Calculated properties

crystal & symmetry & case & theory & remark & result \\
\hline
SiC & P6_3mc & interstitial nitrogen at the basal 90° Shockley partial with an carbon core, 4H polytype, Burgers vector 1/3⟨1-100⟩, line along ⟨11-20⟩, glide plane (0001), core structure: glide set, with the double-period reconstruction, one defect per 12.3 Å of line & r2SCAN meta-GGA & this method missed its lab check in Si & defect–dislocation interaction energy at defect charge q = 0, with attraction counted as positive 4.20 eV; defect–dislocation interaction energy at defect charge q = +1, with attraction counted as positive 4.60 eV; defect–dislocation interaction energy at defect charge q = -1, with attraction counted as positive 3.81 eV \\
Si & Fd-3m & Si-site Cd impurity at the Frank partial bounding an extrinsic stacking fault, Burgers vector 1/3⟨111⟩, line along ⟨110⟩, fault plane (111), core structure: 5/7 ring, with every atom fourfold, one defect per 15.4 Å of line & r2SCAN meta-GGA & this method missed its lab check & defect–dislocation binding energy at E_F = E_V + 0.16 eV, positive for attraction 2.41 eV; defect–dislocation binding energy at E_F = E_V + 0.42 eV, positive for attraction 2.29 eV \\
GaSb & F-43m & Ge substituting for Sb at the Sb core of a 90° Shockley partial, Burgers vector 1/6⟨112⟩, line along ⟨110⟩, glide plane (111), core structure: glide set, with the double-period reconstruction, one defect per 17.3 Å of line & r2SCAN meta-GGA & this method missed its lab check in Si; includes the potential of a charged line, which depends on the cell & defect–dislocation binding energy at E_F = E_V + 0.07 eV, positive for attraction 0.41 eV; defect–dislocation binding energy at E_F = E_V + 0.35 eV, positive for attraction 0.41 eV \\
GaP & F-43m & Li interstitial at the Ga core of the perfect 60° dislocation, Burgers vector 1/2⟨110⟩, line along ⟨110⟩, glide plane (111), core structure: glide set, with a 5/7 ring and a single period, one defect per 15.4 Å of line & HSE06 on r²SCAN geometries & the same calculation in r2SCAN missed its lab check in Si; the core shifts or is rebuilt, so it depends on the defects' spacing; includes the potential of a charged line, which depends on the cell & defect–dislocation binding energy at E_F = E_V + 0.28 eV, positive for attraction -0.01 eV; defect–dislocation binding energy at E_F = E_V + 1.51 eV, positive for attraction 0.86 eV \\